Simulation summary

aqueous conversion of [TiO(C2H3NO2)(OH)2]²⁻ (distorted square pyramidal, singlet, ligand bound by 1 O on N and 1 carbonyl O) to [Ti(C2H3NO2)(OH)4]²⁻ (octahedral, singlet, ligand bound by 1 O on N and 1 carbonyl O), balanced by liquid water; ligand, in any protonation state: acetohydroxamate by ωB97M-V/SMD//B3LYP-D4 with no outer waters (remark: not checked against measurements) → ΔG⦵ at 25 °C 12.6 kJ mol⁻¹
(0001)-oriented GaN with NH₂ (θ = 0.75) and NH₃ (θ = 0.25) preadsorbed on separate top Ga atoms, plus HCl adsorbed at an areal density of 5.7 × 10¹⁴ cm⁻², removal of one surface atom as GaCl3(g), surface area of 1.05 nm² per cell by rev-vdW-DF2//r²SCAN+rVV10 (remark: not checked against measurements; a rebuilt layer, which a real surface needn't reach; an upper bound; the polar slab has an unscreened field) → removal energy of the most easily removed site found, with surface species providing any ligands 3.49 eV
amorphous In-Ga mixed oxide with a molar In-to-Ga ratio of 3:1, O atom (bonded to 2 In and 1 Ga; 1.74 Å from the defect) at interstitial H (charge -1; as a hydroxyl; nearest metals Ga at 2.4 Å, In at 2.4 Å, In at 2.5 Å, In at 2.7 Å and In at 3.5 Å) by DFT (r2SCAN) (remark: such values missed their lab check; a learned potential made the glass; metals trap two of the electrons, and in HSE06 such forms are almost never as stable as charge +1; includes a lasting rearrangement of the glass) → nuclear quadrupole coupling constant C_Q of ¹⁷O 4.25 MHz, asymmetry ηQ of the quadrupole coupling tensor 0.59
diamond cubic Si, Bi substitutional next to a Se substitutional (BiSi–SeSi), charge 0, spin 1/2, about C3v symmetry, nucleus: Si with 4 Si at 2.36 Å, 3.66 Å from the atom with the most spin, mean of 6 alike by DD-PBE0 on HSE06 geometries (remark: probably depends on the cell's size) → net unpaired spin inside the atomic Voronoi polyhedron 0.013 electrons
fluorine incorporated in place of oxygen in an amorphous oxide of In, Ga and Zn in the atomic ratio 2:3:1, site: O, original bonds: O–Ga 1.84 Å, O–Ga 1.87 Å, O–In 2.07 Å by DFT (r2SCAN) (remark: a learned potential made the glass; not checked against measurements; one site in one model) → Fermi level, counted upwards from the conduction band minimum, at which the ion takes two electrons and parts into a neutral O vacancy and a distant ion (charge +1) 0.30 eV
hexacoordinate site on the (011̄2) face of GaF₃, reaction Ga* + 3 F* + 2 Sn(acac)2(g) → Ga vacancy + GaF(acac)2(g) + 2 SnF(acac)(g) at a top Ga atom (originally bonded to 6 F), surface area of 2.01 nm² per cell by r²SCAN+rVV10 (remark: this method missed its lab check on which materials etch) → overall reaction energy per removed atom 3.08 eV
cation-anion co-doped bulk Al₀.₆₇Sc₀.₃₃N in the graphite-like hexagonal phase (sheets held planar, Si replacing 4.17% of cations and C replacing 4.17% of anions), 0 GPa, Al₃₀Sc₁₆Si₂C₂N₄₆ quasirandom supercell, single configuration by HSE06 on r²SCAN+rVV10 geometries (remark: this method missed its lab check) → calculated band gap Eg (counting any defect levels) 2.16 eV
N at the coincidence interface of Cu(111) with N-terminated wurtzite AlN(000-1), interfacial solute density of one atom per 0.72 nm², 13:9 surface cells in coincidence at 13.9°, AlN side strained by -2.2% and -2.2% by DFT (PBEsol) (remark: the same calculation in r2SCAN missed its lab check; an idealized interface, with no sites tried inside the AlN; the cell's two interfaces act on each other across the thin layer; the fracture surfaces are metastable; the conductor would break within itself first) → Rice-Wang change in work of separation per solute atom, solute on the Cu fracture surface (negative if embrittling) -0.42 eV